First-principles data

amorphous phase of InGaZnO<sub>4</sub> (3 K/ps quench), O atom (bonded to 2 In and 1 Ga; to 2 In and 2 Ga without the defect; 2.98 Å from the defect) at an O vacancy holding one H (charge +1; as H on metal; the missing O was bonded to 1 In, 1 Ga and 1 Zn; nearest metals Ga at 1.9 Å, Zn at 1.9 Å, In at 2.2 Å, Ga at 3.5 Å and Ga at 3.5 Å) | LAK on r2SCAN geometries (remark: such values missed their lab check; a learned potential made the glass) | quadrupole coupling C_Q of ¹⁷O 3.71 MHz
amorphous Ga-Zn oxide (Ga:Zn = 5:1), O atom (bonded to 2 Ga and 1 Zn; 2.79 Å from the defect) at an O vacancy (charge 0; the missing O was bonded to 3 Ga; nearest metals Ga at 1.3 Å, Ga at 1.4 Å, Ga at 3.0 Å, Ga at 3.2 Å and Ga at 3.5 Å) | HSE06 on r2SCAN geometries (remark: such values missed their lab check; a learned potential made the glass; includes a lasting rearrangement of the glass) | quadrupole coupling C_Q of ¹⁷O -5.84 MHz
amorphous Ga-Zn oxide (Ga:Zn = 2:1), O atom (neighbours Ga at 1.86 Å (which has 4 O), Ga at 1.89 Å (4 O), Ga at 2.00 Å (4 O); 2.58 Å from the defect) at an O vacancy holding one H (charge +1; as H on metal; the missing O was bonded to 2 Ga and 1 Zn; nearest metals Ga at 1.7 Å, Zn at 1.8 Å, Ga at 3.0 Å, Zn at 3.3 Å and Ga at 3.5 Å) | DFT-r2SCAN (remark: such values missed their lab check; a learned potential made the glass) | quadrupole coupling C_Q of ¹⁷O 5.34 MHz | field-gradient asymmetry η 0.12
amorphous In-Ga-Zn-O (In:Ga:Zn = 2:3:1), O atom (bonded to 1 In and 2 Ga; to 1 In and 3 Ga without the defect; 2.81 Å from the defect) at interstitial H (charge -1; as a hydroxyl; nearest metals In at 2.6 Å, Ga at 2.8 Å, In at 2.9 Å, Ga at 3.0 Å and In at 3.1 Å) | LAK on r2SCAN geometries (remark: such values missed their lab check; a learned potential made the glass; metals trap two of the electrons, and in HSE06 such forms are almost never as stable as charge +1; includes a lasting rearrangement of the glass) | quadrupole coupling C_Q of ¹⁷O 5.10 MHz
amorphous In-Zn-O with In:Zn = 1:5, O atom (bonded to 2 In and 2 Zn; 3.59 Å from the defect) at an O vacancy holding one H (charge +1; as H on metal; the missing O was bonded to 1 In and 3 Zn; nearest metals In at 2.0 Å, Zn at 2.1 Å, Zn at 2.3 Å, Zn at 3.1 Å and Zn at 3.2 Å) | HSE06 on r2SCAN geometries (remark: such values missed their lab check; a learned potential made the glass) | quadrupole coupling C_Q of ¹⁷O 3.94 MHz
amorphous In-Ga-Zn oxide (In:Ga:Zn = 3:2:1), O atom (bonded to 2 In and 2 Ga; 3.03 Å from the defect) at an O vacancy holding two H (charge +2; as one H on metal and a hydroxyl; the missing O was bonded to 1 In, 1 Ga and 1 Zn; nearest metals Zn at 1.9 Å, Ga at 1.9 Å, In at 2.3 Å, Ga at 3.3 Å and In at 3.7 Å) | LAK on r2SCAN geometries (remark: such values missed their lab check; a learned potential made the glass) | quadrupole coupling C_Q of ¹⁷O 2.84 MHz
amorphous form of In<sub>2</sub>O<sub>3</sub>, O atom (bonded to 4 In at 2.20 to 2.38 Å), pristine, quenched model 6 | r2SCAN with semicore states (remark: such values missed their lab check; a learned potential made the glass) | quadrupole coupling C_Q of ¹⁷O -1.92 MHz
amorphous In-Ga-O with In:Ga = 3:1, O atom (bonded to 2 In and 1 Ga; 3.03 Å from the defect) at interstitial H (charge -1; as H on metal; nearest metals Ga at 1.7 Å, In at 2.3 Å, Ga at 2.9 Å, Ga at 3.2 Å and In at 3.3 Å) | LAK on r2SCAN geometries (remark: such values missed their lab check; a learned potential made the glass; usually not the lowest form at this charge) | quadrupole coupling C_Q of ¹⁷O 2.92 MHz
amorphous In-Ga-Zn-O (In:Ga:Zn = 2:1:3), O atom (bonded to 1 In and 2 Ga at 1.86 to 2.19 Å), pristine, quenched model 5 | LAK on r2SCAN geometries (remark: such values missed their lab check; a learned potential made the glass) | quadrupole coupling C_Q of ¹⁷O 4.59 MHz
amorphous In-Ga-Zn-O (In:Ga:Zn = 1:2:1), O atom (bonded to 1 In and 2 Ga; 3.58 Å from the defect) at interstitial H (charge -1; as H on metal; nearest metals Ga at 1.6 Å, Ga at 2.7 Å, Zn at 2.7 Å, Zn at 3.0 Å and Zn at 3.3 Å) | HSE06 on r2SCAN geometries (remark: such values missed their lab check; a learned potential made the glass; usually not the lowest form at this charge) | quadrupole coupling C_Q of ¹⁷O 5.29 MHz
amorphous In-Ga-Zn oxide (In:Ga:Zn = 5:1:3), O atom (bonded to 4 In; 2.88 Å from the defect) at an O vacancy holding one H (charge +1; as H on metal; the missing O was bonded to 4 In; nearest metals In at 2.0 Å, In at 2.0 Å, In at 2.3 Å, In at 3.6 Å and In at 3.6 Å) | HSE06 on r2SCAN geometries (remark: such values missed their lab check; a learned potential made the glass) | quadrupole coupling C_Q of ¹⁷O 3.58 MHz
amorphous In-Ga-O with In:Ga = 1:1, O atom (bonded to 2 In and 1 Ga; to 4 In without the defect; 3.33 Å from the defect) at interstitial H (charge -1; as a hydroxyl; nearest metals Ga at 2.4 Å, In at 2.5 Å, In at 2.6 Å, Ga at 2.6 Å and Ga at 2.8 Å) | HSE06 on r2SCAN geometries (remark: such values missed their lab check; a learned potential made the glass; it may ionize in a larger cell; metals trap two of the electrons, and in HSE06 such forms are almost never as stable as charge +1; includes a lasting rearrangement of the glass) | quadrupole coupling C_Q of ¹⁷O 6.10 MHz